DFT results

compound & case & theory & remark & result \\
\hline
TiO2:Al (rutile, 4 Al_Ti + 2 V_O in 8 f.u.) & lowest in energy of the arrangements tried, relaxed to σ_ij = 0, P1 space group, indexed on the ideal rutile cell with a ≤ b & r²SCAN+rVV10 & this method missed its lab check; the rutile cell is probably only metastable; undoped rutile TiO2 comes out much too soft & soft-mode frequency along a 134 cm-1; soft-mode frequency along b 119 cm-1; soft-mode frequency along c 395 cm-1; soft-mode share of the ionic permittivity along a 0.18; soft-mode share of the ionic permittivity along b 0.27; soft-mode share of the ionic permittivity along c 0.20 \\
HfO2 in the polar orthorhombic Pca2_1 structure with Sc replacing 6.25% of the cations and O vacancies on 1.56% (compensating) and 1.56% (uncompensated) of the O sites & unstressed, one Hf30Sc2O62 special quasi-random structure, single-domain, long axis labelled 1, positive 3 along the polarization relative to the fluorite parent phase & HSE06 & not checked against measurements & elastic constant C11 365 GPa; elastic constant C22 402 GPa; elastic constant C33 402 GPa; elastic constant C23 130 GPa; elastic constant C13 107 GPa; elastic constant C12 141 GPa \\